First-principles data

| compound | method | area-specific resistance (ASR) [fΩ m²] |
|---|---|---|
| Σ27(115) grain boundary in Cu with O atoms at interstitial sites 1 and 2 | r2SCAN (CP2K, on a learned potential's structure, mesh ang: 28, transmission mesh ang: 130) | 2.409 |
| Σ5(310) grain boundary in Cu with a vacancy at the loose site | LDA (CP2K, on a learned potential's structure, grid ry: 600, mesh ang: 28, transmission mesh ang: 130) | 0.347 |
| (101̄1) grain boundary in ruthenium with oxygen occupying interstitial position 1 | LDA (CP2K, on a learned potential's structure, grid ry: 600, mesh ang: 28, transmission mesh ang: 130) | 0.796 |
| Σ3 (110) twist grain boundary in Cu with S at interstitial site 1 | LDA (CP2K, on a learned potential's structure) | 0.523 |
| a Σ9(114) grain boundary in Mo, second form | r2SCAN (our DFT code, on a learned potential's structure) | 0.967 |
| Cu Σ11(113) GB (3× supercell) with C substituted at its most open site and a vacancy at its most compressed site | r2SCAN (CP2K, on a learned potential's structure, mesh ang: 28, transmission mesh ang: 130) | 0.487 |